Mn3HgTe4 (space group P1), +3% uniaxial strain along [010] / PBEsol / net magnetic moment μ: 0.00 μB per atom
C11b PdZr₂ / HSE06 / calculated E_gap: 0.00 eV
BiSrBaF (space group P4/nmm) / HSE06 (remark: doubtful) / electron band mass: 0.83 m_e
Al₇P₃As₄ (space group R3m) / r2SCAN / ρ: 3.156 g cm⁻³ / average nearest-neighbor distance ⟨d_NN⟩: 2.407 Å / length of lattice vector a: 3.954 Å / average distance from the Al site to its 4 nearest neighbors: 2.422 Å
Rb2SeCl4IBr (space group I4mm) / HSE06 / calculated E_gap: 2.38 eV
Mo₂TiTaP₄ (space group Pmm2) / HSE06 / lowest zone-center optical phonon frequency (negative if imaginary): 129.3 1/cm
NbAu₃SeTe₃ (space group R3m) / r2SCAN / directionally averaged hole effective mass (harmonic mean): 0.305 m_e
Hg3Zn2Te5 (space group I-4m2) / LDA / lowest zone-center optical phonon frequency (negative if imaginary): 20.55 1/cm
BiCa₄SeSI (space group I4̄m2) / r2SCAN+D4 (remark: doubtful: it includes the strain energy of another functional's geometry) / formation energy referenced to the I4/mmm phases of Ca₄BiSe₂I and Ca₄BiS₂I: -1.728 meV/atom
WCrCl₄F₂ (space group P1̄) / HSE06 (remark: doubtful: it includes the strain energy of another functional's geometry) / formation energy referenced to the R3̄ phases of CrWF₆ and CrWCl₆: 1.634 meV/atom
Ta₂CN (space group Amm2) / r2SCAN / resistivity ρ at 300 K: 46.0 μΩ cm
MoCl₆ (space group P3̄1m), at 1.5 GPa / HSE06+D3 (remark: without LO-TO splitting) / highest Γ-point phonon frequency: 409 1/cm
Y3GaN (space group Pm-3m) / PBEsol (remark: without LO-TO splitting) / highest Γ-point phonon frequency: 451 1/cm
CrB-type VB (space group Cmcm), -2.4% uniaxial strain along [010], other dimensions held / PBEsol / lowest zone-center optical phonon frequency (negative if imaginary): 292.4 1/cm
AgRhSe2 (space group R3m) / PET-MAD-S 1.6+D3(BJ) (machine-learned potential) / atomic volume: 20.5 Å³/atom
In₃ZnAsS₄ (space group P1) / PET-OMAD-S (machine-learned potential) / ΔH_f: -0.52 eV per atom
double perovskite ScBa₂SbO₆, +2.25% biaxial strain in the (001) plane, other dimensions held / r2SCAN / elastic strain energy: 15.07 meV/atom / mean biaxial stress (tension positive): 7.241 GPa
ordered PbS₀.₆Te₀.₄ (space group I4̄m2) / MACE-MPA-0 (machine-learned potential) (remark: without LO-TO splitting) / highest Γ-point phonon frequency: 156 1/cm
Na₂SeI₄ (space group I4/mmm) / DSH / calculated E_gap: 2.83 eV
B₂NP (space group P4̄m2) / vdW-DF2 / electron band mass: 0.39 m_e
SrAg2Al3 (space group P6/mmm), on the lattice of SrPd2Al3 / r2SCAN (remark: without LO-TO splitting) / highest Γ-point phonon frequency: 371 1/cm
MnFe2Pd3 (space group P4/mmm) / PBEsol (remark: not the ground state) / net magnetic moment μ: 1.78 μB per atom
Au₂AgPd₆Lu₃ (space group C2/m) / PET-OMat-S (machine-learned potential) / ΔH_f: -0.88 eV per atom
magnesium metavanadate (MgV₂O₆) (space group C2/m) / DD-r2SCANH (remark: doubtful: this method may have relaxed the cell to another structure than the given one) / calculated lowest direct bandgap: 5.450 eV
Au₅Mn (space group P6̄2m), at 9 GPa / PBEsol+DMFT / calculated E_gap: 0.00 eV
ZnMgRbBO₃Br₂ (space group R3) / r2SCAN / ΔH_f: -2.24 eV per atom
ordered Si₀.₅Ge₀.₅O₂ (space group P1), at 6 GPa / r2SCAN / lowest zone-center optical phonon frequency (negative if imaginary): 88.15 1/cm
TaK₃SeTe₃ (space group R3m), +1.6% uniaxial strain along [1-100] / r2SCAN / calculated E_gap: 1.61 eV
WPd₃S₃Se₂ (space group Cm) / HSE06 / calculated E_gap: 0.00 eV
YLi₂O₆I (space group R3̄) / mBJ / calculated lowest direct bandgap: 4.691 eV
AlGaInBP₄ (space group I4̄) / PBE0 / calculated lowest direct bandgap: 2.450 eV
Zn₂MgO₃ (space group Cc) / LDA (remark: doubtful: it includes the strain energy of another functional's geometry) / ΔH_f: -2.14 eV per atom